Simulation summary

1. alpha-aluminium oxide (R3̄c, #167), silicon–magnesium complex (Si_Al–Mg_Al): r2SCAN pairing energy for (Mg_Al-Si_Al) (q = +1) formed from Mg_Al (q = 0) + Si_Al (q = +1) (positive = bound) 0.20 eV, pairing energy for (Mg_Al-Si_Al) (q = 0) formed from Mg_Al (q = -1) + Si_Al (q = +1) (positive = bound) 0.56 eV, pairing energy for (Mg_Al-Si_Al) (q = -2) formed from Mg_Al (q = -1) + Si_Al (q = -1) (positive = bound) -0.06 eV